Computed values

Compound, Symmetry, Case, Theory, Remark, Total magnetization of the cell [μB]
MoZr2B6, P6/mmm, "Ti_Zr, 1 in every 12 substituted", HISS, "doubtful: the cells may be in different spin or electronic states, so their differences needn't come from the stated change", 4.872